r²SCAN+rVV10 run on clean (0001) surface of ruthenium, reaction Mo(NtBu)2(NMe2)2 → Mo(NtBu)(NMe2)2* + NtBu* (Mo(NtBu)2(NMe2)2 = bis(tert-butylimido)bis(dimethylamido)molybdenum), 1.57 nm² cell (remark: not checked against measurements; other bonds change too) finished: reaction energy (from the separated reactants to the adsorbed products) = -5.53 eV
rev-vdW-DF2 run on NH3(ads) → NH2(ads) + H(ads) on Mo(110) at a CO precoverage of 7.1 nm⁻², 1.12 nm² cell (remark: not checked against measurements) finished: reaction energy (each species adsorbed separately) = -0.34 eV